Task: estimate the PBEsol result for hexagonal AsC₂SeV₄ in P6̄m2, No. 187.
Answer: lowest zone-centre optic mode frequency (negative when imaginary) 124.3 cm-1, phonon-limited basal-plane resistivity at 300 K 37.45 μΩ cm, ρ_ph(300 K) along c 33.63 μΩ cm, electron-phonon coupling constant λ 0.554 and electron mean free path λ (300 K) 3.442 nm

Task: estimate the PBEsol result for orthorhombic Na₂HgCl₄ (sodium tetrachloromercurate) in Cmmm, No. 65 (remark: without LO-TO splitting).
Answer: maximum zone-center phonon frequency (no LO-TO splitting) 206 cm-1

Task: estimate the SevenNet-0 (machine-learned potential) result for CuCd2InS4 in I-42m.
Answer: volume per atom 24.0 Å³/atom

Task: estimate the PET-OMat-S (machine-learned potential) result for orthorhombic Bi₂CdSr₂ in Cmc2₁, No. 36.
Answer: compression modulus 26 GPa